Computed values

Crystal	System	Theory	Remark	Activation energy of the defect's diffusivity at charge +1, 100 to 400 °C [eV]	log10 of the diffusion prefactor in cm²/s (charge +1, 100 to 400 °C)
interstitial H in a-InGaZnO4 cooled at a rate of 3 K ps⁻¹	168-atom sample no. 7	r²SCAN + transition-state theory	a learned potential made the glass; the activation energy is too high, to judge by measurements	1.01	-1.1